{"compound": "monoclinic HfNF", "space_group": "#14", "system": "T/K = 300", "method": "r2SCAN meta-GGA", "frequency at 50% cumulative lattice thermal conductivity for 100 nm grains [cm^-1]": 115, "frequency at 90% cumulative lattice thermal conductivity for 100 nm grains [cm^-1]": 565}
{"compound": "triclinic C14H12Co3N2O12", "space_group": "#2", "system": "T/K = 300", "method": "r²SCAN+rVV10", "frequency at 50% cumulative lattice thermal conductivity for 100 nm grains [cm^-1]": 57, "frequency at 90% cumulative lattice thermal conductivity for 100 nm grains [cm^-1]": 139}